First-principles data

Crystal & Symmetry & Method & Result \\
\hline
orthorhombic W$_8$Al$_3$Ga & Immm & PBEsol & VRH shear modulus G 94.83 GPa; Young's modulus E in the Hill approximation 250.0 GPa; highest Γ-point phonon frequency of the simulation cell 348.4 cm-1; E$_{mix}$ (ref. W$_2$Al and W$_2$Ga, both I4/mmm) -0.008 meV atom⁻¹; Poisson's ratio (Hill) 0.318; speed of sound (longitudinal, polycrystalline) 4.931 km s⁻¹ \\
Pt3Pd2Cu & P-3m1 & PET-OMAD-S (machine-learned potential) & VRH shear modulus G 60.29 GPa; Young's modulus E in the Hill approximation 166.2 GPa; C11 349.2 GPa; C12 181.9 GPa; C13 164.9 GPa; C33 327.4 GPa \\
Ag2SnS2Te & Imm2 & PBEsol & VRH shear modulus G 14.01 GPa; Young's modulus E in the Hill approximation 38.66 GPa; Poisson's ratio (Hill) 0.380; speed of sound (longitudinal, polycrystalline) 3.612 km s⁻¹; speed of sound (shear waves, polycrystal) 1.587 km s⁻¹; Debye temperature derived from elastic moduli 179.6 K \\
rhombohedral InGa$_5$Al$_2$As$_8$ & R3m & PET-OMAD-S (machine-learned potential) & VRH shear modulus G 34.31 GPa; Young's modulus E in the Hill approximation 86.94 GPa; C11 114.2 GPa; C12 39.26 GPa; C13 31.81 GPa; C33 125.5 GPa \\
trigonal LaY$_2$Cd$_3$ & P-3m1 & PET-MAD-S 1.6 (machine-learned potential) & VRH shear modulus G 22.57 GPa; Young's modulus E in the Hill approximation 59.87 GPa; highest Γ-point phonon frequency of the simulation cell 125.9 cm-1; E$_{mix}$ (ref. LaCd and YCd, both Pm-3m) 8.891 meV atom⁻¹; Poisson's ratio (Hill) 0.326; speed of sound (longitudinal, polycrystalline) 3.640 km s⁻¹ \\
orthorhombic W$_3$Ag & Immm & PET-OMat-S (machine-learned potential) & VRH shear modulus G 74.25 GPa; Young's modulus E in the Hill approximation 201.2 GPa; Poisson's ratio (Hill) 0.355; speed of sound (longitudinal, polycrystalline) 4.456 km s⁻¹; speed of sound (shear waves, polycrystal) 2.114 km s⁻¹; Debye temperature derived from elastic moduli 278.3 K \\
Ga3Al2N2P3 & R3m & SevenNet-l3i5 (machine-learned potential) & VRH shear modulus G 33.89 GPa; Young's modulus E in the Hill approximation 89.89 GPa; C11 139.9 GPa; C12 73.62 GPa; C13 47.62 GPa; C33 157.7 GPa \\
cubic Ni$_4$Mg$_3$In$_5$ & P-43m & PET-OMat-S (machine-learned potential) & VRH shear modulus G 28.26 GPa; Young's modulus E in the Hill approximation 74.24 GPa; C11 112.6 GPa; C12 43.12 GPa; C44 24.62 GPa; Poisson's ratio (Hill) 0.313 \\
orthorhombic HfZrCN & Pmm2 & PET-OMat-S (machine-learned potential) & VRH shear modulus G 149.3 GPa; Young's modulus E in the Hill approximation 368.0 GPa; Poisson's ratio (Hill) 0.233; speed of sound (longitudinal, polycrystalline) 6.568 km s⁻¹; speed of sound (shear waves, polycrystal) 3.877 km s⁻¹; Debye temperature derived from elastic moduli 553.1 K \\
monoclinic Y$_3$LuGa$_4$ & Cm & MACE-MPA-0 (machine-learned potential) & VRH shear modulus G 34.85 GPa; Young's modulus E in the Hill approximation 87.24 GPa; highest Γ-point phonon frequency of the simulation cell 172.3 cm-1; Poisson's ratio (Hill) 0.252; speed of sound (longitudinal, polycrystalline) 4.081 km s⁻¹; speed of sound (shear waves, polycrystal) 2.351 km s⁻¹ \\
monoclinic Y$_4$Hf$_3$ZrPb$_4$ & C2/m & PET-OMat-S (machine-learned potential) & VRH shear modulus G 28.46 GPa; Young's modulus E in the Hill approximation 74.71 GPa; Poisson's ratio (Hill) 0.313; speed of sound (longitudinal, polycrystalline) 3.331 km s⁻¹; speed of sound (shear waves, polycrystal) 1.739 km s⁻¹; Debye temperature derived from elastic moduli 194.0 K \\
CdHg4SSeTe3 & Cm & PBEsol & VRH shear modulus G 14.51 GPa; Young's modulus E in the Hill approximation 39.37 GPa; highest Γ-point phonon frequency of the simulation cell 233.1 cm-1; E$_{mix}$ (ref. Cd$_5$SSeTe$_3$ and Hg$_5$SSeTe$_3$, both Cm) -9.915 meV atom⁻¹; Poisson's ratio (Hill) 0.357; speed of sound (longitudinal, polycrystalline) 2.947 km s⁻¹ \\